Calculated properties

Compound & Space group & Functional & C11 [GPa] & C12 [GPa] & C44 [GPa] \\
\hline
MgHg3S4 & P-43m & r2SCAN+rVV10 and r2SCAN & 72.0 & 56.5 & 21.5 \\